Crystal	Space group	Functional	⟨d_NN⟩ (Pd site, 12-fold coordination) [Å]
PdPt5	#12	r2SCAN	2.779